r2SCAN+U gives BaNpVO6 (P312) a magnetization of 0.16 T.
r2SCAN+rVV10 predicts that Cs2Pr2PaSe6 (C2/m) (remark: 4f levels left out) has an energy above hull (E$_{hull}$) of 13 meV per atom, a ρ$_{calc}$ of 5.11 g/cm3, a total magnetic moment without the 4f contribution of 1 μB per formula unit and a SOC-corrected formation energy of -1.904 eV/atom.
DFT (r2SCAN) gives Sr$_{4}$F$_{9}$ (I4/mmm) a dE_g/dP of -2.9 meV/GPa, a calculated derivative of the band gap with respect to ln V of 0.21 eV, a calculated derivative of the smallest direct gap with respect to ln V of 0.06 eV, a logarithmic volume derivative of the magnetic moment of 0.04 and a bulk modulus (K) of 73.9 GPa.
DFT (r2SCAN) gives Ca$_{2}$RhAu (P4/mmm) an unscreened plasma energy of the conduction electrons of 4.19 eV, a smallest eigenvalue of the unscreened plasma frequency tensor of 4.08 eV, a first (lowest) plasmon energy of 10.96 eV, a Q$_{LSP}$ (−ε′/ε″) at 633 nm of 0.93, a fraction of incident sunlight absorbed by an opaque specimen of 32 % and a luminous transmittance of a 10 nm thick film of 40 %.